| Compound | Case | Method | Remark | ΔEel for the reaction [eV] | Gibbs free energy of reaction at 200 °C and 1 bar partial pressure of each gas [eV] | Gibbs free energy of reaction at 300 °C and 1 bar partial pressure of each gas [eV] | Gibbs free energy of reaction at 400 °C and 1 bar partial pressure of each gas [eV] |
|---|---|---|---|---|---|---|---|
| reaction Ru(cod)(CO)3(g) + 11 O2(g) → Ru(s) + 8 CO2(g) + 3 CO(g) + 6 H2O(g) | cod: 1,5-cyclooctadiene | rev-vdW-DF2 | this method missed its lab check, putting depositions too far uphill | -43.11 | -46.47 | -47.18 | -47.89 |
| reaction Ti(CH3)2Cp2(g) + 3 [Al(CH3)2Cl]2(g) + 13/2 H2(g) → Al3Ti(s) + 3 Al(CH3)Cl2(g) + 2 CpH(g) + 11 CH4(g) | - | optB88-vdW//rev-vdW-DF2 | this method missed its lab check, putting depositions too far uphill | -1.87 | -4.61 | -5.32 | -5.99 |
| reaction 21/13 Al3Ta(s) + Al(C2H5)3(g) → 19/13 Al4C3(s) + 21/13 TaC(s) + 15/2 H2(g) | - | rev-vdW-DF2 | this method missed its lab check, putting depositions too far uphill | -0.41 | -5.11 | -5.76 | -6.42 |
| reaction PtF₆(g) + 5/6 Si₃H₈(g) → PtSi(s) + 3/2 SiF₄(g) + 10/3 H₂(g) | - | RPBE//rev-vdW-DF2 | this method missed its lab check, putting depositions too far uphill | -16.98 | -18.42 | -18.69 | -18.97 |